formula, space group, theory, result
La2MgCrO6, "C2/m, monoclinic", r2SCAN+U, AFM ordering temperature (T_N) 13 K; magnetic transition temperature (MFA) 16 K; θ_CW -8.3 K; total magnon bandwidth W_mag 5.2 meV; max. magnon speed 2.1 km/s; velocity of the slowest spin waves 1.3 km/s
Ba2Zn4In3Ge, P-4m2, r²SCAN, real permittivity ε′ at 633 nm -4.0; imaginary part of the relative permittivity at 633 nm 17
Y5Si2Bi2, "Cmce, orthorhombic", r2SCAN+rVV10, wavelength at the reflectance minimum 420 nm; R at the reflectance dip 37 %
La6As3Te2Se, C2/m, r2SCAN+rVV10, formation enthalpy -1.96 eV per atom
CsVSe3, C2221, r2SCAN+rVV10, absolute value of the nuclear quadrupole coupling constant of vanadium 3.87 MHz; highest zero-field quadrupole resonance frequency of the V nuclei 0.793 MHz
Ti4SbAsN2, "P-6m2, hexagonal", r²SCAN, ρλ product along the least favorable axis 16.4 ×10⁻¹⁶ Ω m²
ZrPdCuAl, "P6_3mc, hexagonal", r²SCAN, Bader partial charge averaged over Zr sites 1.68 e; Bader partial charge averaged over Pd sites -2.03 e; Bader partial charge averaged over Cu sites -1.06 e; Bader partial charge averaged over Al sites 1.41 e
ThAm2O6, P-3m1, r²SCAN, D(E_F) with spin-orbit interaction 0.68 per eV per atom
Ca6RhGa2, "P-62m, hexagonal", r²SCAN, ρλ product along the least favorable axis 52.2 ×10⁻¹⁶ Ω m²
K2U2TiTe6, C2/m, r2SCAN+rVV10, Bader partial charge averaged over K sites 0.80 e; Bader partial charge averaged over U sites 1.72 e; Bader partial charge averaged over Ti sites 1.47 e; Bader partial charge averaged over Te sites -1.09 e
TbPdGe2, "Immm, orthorhombic", r²SCAN, electronic DOS at the Fermi energy 0.33 per eV per atom
CrB3, "R-3m, rhombohedral", r²SCAN, cell volume per atom 8.2 Å³/atom